{"compound": "SmCu4Ag", "space_group": "F-43m", "method": "r2SCAN", "⟨V_Bader⟩(Sm) [Å³]": 16.8, "⟨V_Bader⟩(Cu) [Å³]": 13.8, "⟨V_Bader⟩(Ag) [Å³]": 19.0}
{"compound": "triclinic IrHf3Sr4O12", "space_group": "P-1", "method": "r2SCAN", "⟨V_Bader⟩(Sr) [Å³]": 16.1, "⟨V_Bader⟩(Hf) [Å³]": 9.7, "⟨V_Bader⟩(Ir) [Å³]": 12.1, "⟨V_Bader⟩(O) [Å³]": 13.4}
{"compound": "cubic Al16Pt7Zr6", "space_group": "Fm-3m", "method": "r2SCAN", "⟨V_Bader⟩(Zr) [Å³]": 16.3, "⟨V_Bader⟩(Pt) [Å³]": 34.9, "⟨V_Bader⟩(Al) [Å³]": 8.1}
{"compound": "monoclinic W2BaO6", "space_group": "C2/m", "method": "r2SCAN+U", "⟨V_Bader⟩(Ba) [Å³]": 25.9, "⟨V_Bader⟩(W) [Å³]": 10.1, "⟨V_Bader⟩(O) [Å³]": 15.7}
{"compound": "orthorhombic PbFr2O3", "space_group": "Cmcm", "method": "r2SCAN", "⟨V_Bader⟩(Fr) [Å³]": 36.9, "⟨V_Bader⟩(Pb) [Å³]": 16.8, "⟨V_Bader⟩(O) [Å³]": 17.3}
{"compound": "triclinic C15H19NO5", "space_group": "P-1", "method": "r2SCAN+rVV10", "⟨V_Bader⟩(C) [Å³]": 8.6, "⟨V_Bader⟩(H) [Å³]": 6.3, "⟨V_Bader⟩(O) [Å³]": 15.6, "⟨V_Bader⟩(N) [Å³]": 6.7}
{"compound": "orthorhombic EuSrSi", "space_group": "Pnma", "method": "r2SCAN", "⟨V_Bader⟩(Sr) [Å³]": 22.9, "⟨V_Bader⟩(Eu) [Å³]": 24.7, "⟨V_Bader⟩(Si) [Å³]": 46.9}
{"compound": "monoclinic MoTa", "space_group": "P21/m", "method": "r2SCAN", "⟨V_Bader⟩(Ta) [Å³]": 15.9, "⟨V_Bader⟩(Mo) [Å³]": 17.4}
{"compound": "tetragonal Nb3Ta2Zr", "space_group": "P4/mmm", "method": "r2SCAN", "⟨V_Bader⟩(Zr) [Å³]": 17.4, "⟨V_Bader⟩(Ta) [Å³]": 19.1, "⟨V_Bader⟩(Nb) [Å³]": 19.1}
{"compound": "orthorhombic BiBa2GeS5", "space_group": "Cmc21", "method": "r2SCAN+rVV10", "⟨V_Bader⟩(Ba) [Å³]": 26.2, "⟨V_Bader⟩(Bi) [Å³]": 23.0, "⟨V_Bader⟩(Ge) [Å³]": 15.9, "⟨V_Bader⟩(S) [Å³]": 30.0}
{"compound": "tetragonal InAg2Y2", "space_group": "P4/mbm", "method": "r2SCAN", "⟨V_Bader⟩(Y) [Å³]": 16.9, "⟨V_Bader⟩(Ag) [Å³]": 27.1, "⟨V_Bader⟩(In) [Å³]": 31.1}
{"compound": "tetragonal IrMn4Zr5", "space_group": "P4/mmm", "method": "r2SCAN", "⟨V_Bader⟩(Zr) [Å³]": 16.9, "⟨V_Bader⟩(Mn) [Å³]": 19.7, "⟨V_Bader⟩(Ir) [Å³]": 22.9}
{"compound": "monoclinic GaAg2S3", "space_group": "Cc", "method": "r2SCAN", "⟨V_Bader⟩(Ag) [Å³]": 21.1, "⟨V_Bader⟩(Ga) [Å³]": 12.7, "⟨V_Bader⟩(S) [Å³]": 25.6}
{"compound": "monoclinic Al11RuMg", "space_group": "C2/m", "method": "r2SCAN", "⟨V_Bader⟩(Mg) [Å³]": 7.2, "⟨V_Bader⟩(Ru) [Å³]": 37.2, "⟨V_Bader⟩(Al) [Å³]": 15.4}
{"compound": "monoclinic RuAcO4Cl", "space_group": "C2/m", "method": "r2SCAN", "⟨V_Bader⟩(Ac) [Å³]": 21.9, "⟨V_Bader⟩(Ru) [Å³]": 13.2, "⟨V_Bader⟩(Cl) [Å³]": 34.4, "⟨V_Bader⟩(O) [Å³]": 17.4}
{"compound": "monoclinic VO5I", "space_group": "Cc", "method": "r2SCAN+rVV10", "⟨V_Bader⟩(V) [Å³]": 6.7, "⟨V_Bader⟩(I) [Å³]": 14.2, "⟨V_Bader⟩(O) [Å³]": 14.8}
{"compound": "monoclinic CuNa2Br4", "space_group": "C2/m", "method": "r2SCAN+U+rVV10", "⟨V_Bader⟩(Na) [Å³]": 9.3, "⟨V_Bader⟩(Cu) [Å³]": 12.8, "⟨V_Bader⟩(Br) [Å³]": 38.6}
{"compound": "hexagonal GaIrFe", "space_group": "P-62m", "method": "r2SCAN", "⟨V_Bader⟩(Fe) [Å³]": 10.8, "⟨V_Bader⟩(Ir) [Å³]": 19.3, "⟨V_Bader⟩(Ga) [Å³]": 11.9}
{"compound": "tetragonal CoSrF4", "space_group": "I41/a", "method": "r2SCAN+U", "⟨V_Bader⟩(Sr) [Å³]": 15.9, "⟨V_Bader⟩(Co) [Å³]": 10.8, "⟨V_Bader⟩(F) [Å³]": 14.8}
{"compound": "orthorhombic Ir2RuHf3", "space_group": "Cmmm", "method": "r2SCAN", "⟨V_Bader⟩(Hf) [Å³]": 12.5, "⟨V_Bader⟩(Ru) [Å³]": 20.5, "⟨V_Bader⟩(Ir) [Å³]": 22.7}
{"compound": "monoclinic Zn3Ti2Zr4C3", "space_group": "C2/c", "method": "r2SCAN", "⟨V_Bader⟩(Zr) [Å³]": 14.5, "⟨V_Bader⟩(Ti) [Å³]": 9.9, "⟨V_Bader⟩(Zn) [Å³]": 22.4, "⟨V_Bader⟩(C) [Å³]": 14.1}
{"compound": "Mg12InSn3", "space_group": "P4/mmm", "method": "r2SCAN", "⟨V_Bader⟩(Mg) [Å³]": 10.4, "⟨V_Bader⟩(In) [Å³]": 56.9, "⟨V_Bader⟩(Sn) [Å³]": 57.5}
{"compound": "monoclinic C5H4MgN2O5", "space_group": "P21", "method": "r2SCAN+rVV10", "⟨V_Bader⟩(Mg) [Å³]": 4.7, "⟨V_Bader⟩(C) [Å³]": 7.2, "⟨V_Bader⟩(O) [Å³]": 16.6, "⟨V_Bader⟩(N) [Å³]": 14.0, "⟨V_Bader⟩(H) [Å³]": 2.9}
{"compound": "monoclinic Ga3RhY2", "space_group": "Cm", "method": "r2SCAN", "⟨V_Bader⟩(Y) [Å³]": 15.9, "⟨V_Bader⟩(Rh) [Å³]": 24.6, "⟨V_Bader⟩(Ga) [Å³]": 20.6}
{"compound": "tetragonal ZnAg2Cu", "space_group": "P4mm", "method": "r2SCAN", "⟨V_Bader⟩(Cu) [Å³]": 12.7, "⟨V_Bader⟩(Ag) [Å³]": 17.1, "⟨V_Bader⟩(Zn) [Å³]": 12.7}
{"compound": "monoclinic ZrAg3Cl7", "space_group": "Cm", "method": "r2SCAN+rVV10", "⟨V_Bader⟩(Ag) [Å³]": 21.8, "⟨V_Bader⟩(Zr) [Å³]": 11.8, "⟨V_Bader⟩(Cl) [Å³]": 28.7}
{"compound": "orthorhombic Au3CuBa4", "space_group": "Pmm2", "method": "r2SCAN", "⟨V_Bader⟩(Ba) [Å³]": 31.3, "⟨V_Bader⟩(Cu) [Å³]": 30.6, "⟨V_Bader⟩(Au) [Å³]": 37.4}
{"compound": "Mg7Ag2Zn2", "space_group": "Imm2", "method": "r2SCAN", "⟨V_Bader⟩(Mg) [Å³]": 8.4, "⟨V_Bader⟩(Ag) [Å³]": 40.4, "⟨V_Bader⟩(Zn) [Å³]": 39.6}
{"compound": "Ni8Rh6Pt", "space_group": "P-1", "method": "r2SCAN", "⟨V_Bader⟩(Ni) [Å³]": 10.6, "⟨V_Bader⟩(Rh) [Å³]": 14.3, "⟨V_Bader⟩(Pt) [Å³]": 16.1}
{"compound": "cubic In2MgLa", "space_group": "Fm-3m", "method": "r2SCAN", "⟨V_Bader⟩(La) [Å³]": 24.6, "⟨V_Bader⟩(Mg) [Å³]": 9.2, "⟨V_Bader⟩(In) [Å³]": 36.8}
{"compound": "orthorhombic BiCd2O6P", "space_group": "Cmc21", "method": "r2SCAN", "⟨V_Bader⟩(Bi) [Å³]": 19.9, "⟨V_Bader⟩(Cd) [Å³]": 14.6, "⟨V_Bader⟩(P) [Å³]": 2.9, "⟨V_Bader⟩(O) [Å³]": 14.0}
{"compound": "tetragonal Ca4SbTe2I", "space_group": "I4/mmm", "method": "r2SCAN+rVV10", "⟨V_Bader⟩(Ca) [Å³]": 15.1, "⟨V_Bader⟩(Sb) [Å³]": 52.7, "⟨V_Bader⟩(Te) [Å³]": 50.4, "⟨V_Bader⟩(I) [Å³]": 46.4}